Calculated properties

With DFT (PBEsol), we obtain for MgTiH3 [Cmcm] a cell length a of 3.022 Å, a lattice parameter b of 11.98 Å, a lattice constant c of 4.877 Å, a ρ of 2.829 g/cc and an average nearest-neighbour interatomic distance of 1.874 Å.
With DFT (PBE), we obtain for FeCoPtNi [Pmmm] (-1% biaxial strain parallel to (001)) a cell length a of 3.606 Å, a lattice parameter b of 3.627 Å, a lattice constant c of 3.784 Å, a ρ of 12.37 g/cc, an average nearest-neighbour interatomic distance of 2.557 Å and a shortest Co nearest-neighbour distance of 2.557 Å.
With DFT-LDA, we obtain for Cs2PbSnI6 [P4/m] (under 2 GPa) a cell length a of 8.145 Å, a lattice constant c of 6.138 Å, a ρ of 5.518 g/cc, an average nearest-neighbour interatomic distance of 3.141 Å, a shortest I nearest-neighbour distance of 2.981 Å and a maximum first-shell I–neighbour separation r_max of 3.069 Å.
Calculations on W5GeSi2 [Ima2] (-1.2% biaxial strain parallel to (100)) with DFT (PBEsol) yield a cell length a of 5.005 Å, a lattice parameter b of 9.543 Å, a lattice constant c of 9.555 Å, a ρ of 15.25 g/cc, an average nearest-neighbour interatomic distance of 2.503 Å and a shortest W nearest-neighbour distance of 2.484 Å.
With DFT-LDA, we obtain for InGaAl2O6 [Cm] (-1% biaxial strain parallel to (001)) a cell length a of 11.25 Å, a lattice parameter b of 2.955 Å, a lattice constant c of 6.231 Å, a ρ of 5.556 g/cc, an average nearest-neighbour interatomic distance of 1.870 Å and a shortest O nearest-neighbour distance of 1.738 Å.
Calculations on HfZr3O8 [I-42m] with DFT (PBE) yield a cell length a of 5.115 Å, a lattice constant c of 10.54 Å, a ρ of 6.987 g/cc and an average nearest-neighbour interatomic distance of 2.076 Å.
With DFT (PBE), we obtain for TiWNa2S4 [P3m1] (at 1 GPa) a cell length a of 3.349 Å, a lattice constant c of 15.50 Å, a ρ of 4.476 g/cc, an average nearest-neighbour interatomic distance of 2.508 Å and an average distance from the Na site to its first coordination shell of 2.695 Å.
With DFT (PBE), we obtain for PtPdNi2 [Pmmm] a cell length a of 2.714 Å, a lattice parameter b of 3.622 Å, a lattice constant c of 5.421 Å, a ρ of 13.05 g/cc and an average nearest-neighbour interatomic distance of 2.632 Å.
Calculations on InGaN2 [P-4m2] (-1% biaxial strain in the (001) plane) with DFT (PBE) yield a cell length a of 3.346 Å, a lattice constant c of 4.896 Å, a ρ of 6.438 g/cc, an average nearest-neighbour interatomic distance of 2.034 Å, a shortest Ga nearest-neighbour distance of 1.992 Å and a maximum first-shell Ga–neighbour separation r_max of 1.992 Å.
With DFT (PBEsol), we obtain for Rb3MnF6 [I4/mmm] a cell length a of 6.186 Å, a lattice constant c of 9.819 Å, a ρ of 3.760 g/cc and an average nearest-neighbour interatomic distance of 2.187 Å.
Calculations on TiO2 [P3221] with DFT (PBE) yield a cell length a of 5.749 Å, a lattice constant c of 6.317 Å, a ρ of 2.200 g/cc, an average nearest-neighbour interatomic distance of 1.819 Å, a shortest Ti nearest-neighbour distance of 1.819 Å and a maximum first-shell Ti–neighbour separation r_max of 1.819 Å. Experimentally, TiO2 (phase not stated) has a density of 4.28 g/cm³ (300 K).
With DFT (PBEsol), we obtain for SnGe3Si2N8 [Pm] (+1.6% [100] uniaxial strain) a cell length a of 8.153 Å, a lattice parameter b of 3.071 Å, a lattice constant c of 8.035 Å, a ρ of 4.821 g/cc, an average nearest-neighbour interatomic distance of 1.801 Å and a shortest Si nearest-neighbour distance of 1.739 Å.